| compound | symmetry | case | functional | result |
|---|---|---|---|---|
| hexagonal PdPtLa2P2 | P-6m2 | - | BLYP | lowest Γ-point phonon frequency excluding acoustic modes (imaginary reported as negative) 36.91 cm^-1 |
| B1 TiC | - | +0.5% [110] uniaxial strain | PBEsol | lowest Γ-point phonon frequency excluding acoustic modes (imaginary reported as negative) 532.8 cm^-1 |
| La2YO3 | P-3m1 | +2.4% biaxial strain in the (0001) plane, other dimensions held | MACE-MPA-0 (machine-learned potential) | lowest Γ-point phonon frequency excluding acoustic modes (imaginary reported as negative) 86.23 cm^-1 |
| orthorhombic Au5Ru | Cmmm | - | r2SCAN | lowest Γ-point phonon frequency excluding acoustic modes (imaginary reported as negative) 70.46 cm^-1 |
| PbGeP2 | I-42d | - | PBEsol | lowest Γ-point phonon frequency excluding acoustic modes (imaginary reported as negative) 45.93 cm^-1 |
| rhombohedral Al4Sb3As | R-3m | pressure: 6 GPa | PBEsol | lowest Γ-point phonon frequency excluding acoustic modes (imaginary reported as negative) 70.33 cm^-1 |
| tetragonal InScYN3 | I4mm | - | PET-OMat-S (machine-learned potential) | lowest Γ-point phonon frequency excluding acoustic modes (imaginary reported as negative) 99.71 cm^-1 |
| trigonal IrLiRb2Br6 | P-3m1 | - | r2SCAN | lowest Γ-point phonon frequency excluding acoustic modes (imaginary reported as negative) 25.93 cm^-1; mean clamped-ion dielectric constant 3.281; directionally averaged long-wavelength refractive index 1.811; Δn (ne − no) -0.011 |
| Heusler Co2MnSi | - | biaxially strained by +4.5% in the (110) plane, cell otherwise fixed | HSE06 | lowest Γ-point phonon frequency excluding acoustic modes (imaginary reported as negative) 208.9 cm^-1 |
| tetragonal SnCd2SiN4 | I-4 | - | r2SCAN | lowest Γ-point phonon frequency excluding acoustic modes (imaginary reported as negative) 115.2 cm^-1 |
| cubic PbAuSb | F-43m | - | LDA | lowest Γ-point phonon frequency excluding acoustic modes (imaginary reported as negative) 86.62 cm^-1 |
| tetragonal BiSr2LiO | P4/mmm | - | SG4 | lowest Γ-point phonon frequency excluding acoustic modes (imaginary reported as negative) -168.2 cm^-1 |
| tetragonal Zn2PdNiAs2 | P-4m2 | [100] axis strained by +1.5%, remaining dimensions unchanged | r2SCAN | lowest Γ-point phonon frequency excluding acoustic modes (imaginary reported as negative) 61.83 cm^-1 |
| tetragonal ZnAuCuGeSe4 | I-4 | lattice fixed to that of CuAuZnGeS4 | PET-MAD-S 1.6 (machine-learned potential) | lowest Γ-point phonon frequency excluding acoustic modes (imaginary reported as negative) -38.38 cm^-1 |
| orthorhombic RhAgW2 | Pmm2 | - | PBEsol | lowest Γ-point phonon frequency excluding acoustic modes (imaginary reported as negative) 75.94 cm^-1; λ 0.591; electronic mean free path ℓ at 300 K 4.586 nm |
| monoclinic Hf2ZrO6 | Cm | - | MACE-MPA-0 (machine-learned potential) | lowest Γ-point phonon frequency excluding acoustic modes (imaginary reported as negative) -94.93 cm^-1 |